{"formula": "an O vacancy near the interface of nitrided SiO2 on 4H-SiC(11-20)", "case": "2.6 Å into the amorphous SiO2 from interface 1, at a site bonded to 2 Si", "xc": "TASK", "remark": "one site in one model; shallow levels aren't counted", "stable charge across the gap of 4H-SiC [e]": 0.00}